First-principles data

clean Si(001)-(2×1) surface with rebonded SB step edges, reaction Si2H6(g) → Si2H5* + H* (dissociative adsorption) at two neighbouring rebonded atoms at a step's foot (bare Si and bare Si), cell cross-section 4.73 nm² parallel to the surface; r²SCAN+rVV10 (remark: a structure isn't fully relaxed; the steps were kept buckled, though a level form with spins is lower in some methods); length of the newly formed Si-Si bond in the product 2.34 Å; H–Si distance for the bond formed in the reaction, in the product 1.49 Å